First-principles data

1. disilicon dinitride oxide (Si2N2O), primary Si recoil, sinoite structure, axes c < b < a, bonded to 3 N and 1 O, 200-atom cell at 0 K, recoil about 3° off [100] and 59° from pointing at a bonded neighbour, passing 1.5 Å from the N atom 0.9 Å ahead: r2SCAN molecular dynamics (remark: not checked against measurements; run without spin, though a magnetic state lies lower) stored energy of the relaxed damage for a recoil energy of 51.4 eV 19.50 eV
2. ordered In0.5Ga0.5As, primary In recoil, CuAu-type ordered zincblende, As_4 first-neighbour shell, 144 atoms, T = 0 K, direction about 3° from [111] and 2° to the closest bond, passing 0.1 Å from the As atom 2.6 Å ahead, one MD run with a 10.9 eV recoil: r2SCAN (remark: not checked against measurements) excess energy of the relaxed damaged cell over the undamaged cell 5.51 eV
3. BN (F-43m), recoiling B atom, bonded to 4 N, 184-atom cell at 0 K, kicked about 3° off [-1-1-1], 68° from pointing at a bonded neighbour, on a line that passes 0.2 Å from the N atom 4.7 Å ahead, one trajectory after a recoil of 61.6 eV: HSE06 on r2SCAN geometries (remark: not checked against measurements) excess energy of the relaxed damaged cell over the undamaged cell 14.43 eV
4. gallium antimonide (GaSb) (F-43m, #216), primary Sb recoil, E_PKA = 14.3 eV, one run, T = 0 K, 144 atoms, CN = 4 (Ga), initial velocity along [-0.2 -1 -0.57], 29° off the PKA→bonded neighbor vector, impact parameter b = 1.3 Å to Ga 2.3 Å ahead: r2SCAN (remark: not checked against measurements) excess energy of the relaxed damaged cell over the undamaged cell 4.07 eV